crystal & space group & theory & remark & largest site-resolved magnetic moment [μB] & magnetic polarization J [T] & absolute value of the spin polarization at E$_F$ [%] \\
\hline
Hf$_5$Ga$_4$ & Pnma & r²SCAN & the magnetic order is undecided & 0.13 & 0.05 & 9 \\